Simulation summary

Sr2H3B5O11 (C2), neutral H vacancy (1-fold site), 42-atom cell, from the pure elements
functional: r2SCAN
defect formation energy: 2.90 eV